First-principles data

| Formula | Space group | Method | Remark | Result |
|---|---|---|---|---|
| ordered In0.5Ga0.5P | P3m1, No. 156 | PET-MAD-S 1.6+D3(BJ) (machine-learned potential) | - | average volume per atom 22.6 A^3/atom |
| Al8C3Si3 | C2/m, No. 12 | PW91 | doubtful: it includes the strain energy of another functional's geometry | E_f 0.17 eV/atom |
| CdRuP2 | R3m | r²SCAN | - | electronic density of states near the Fermi level (within about 0.2 eV) 0.796 states/eV per atom; average band velocity magnitude at E_F 3.738 10⁵ m/s |
| Y2Ge2O5 | P-3m1, No. 164 | GGA-PBEsol | doubtful: it includes the strain energy of another functional's geometry | E_f -2.20 eV/atom |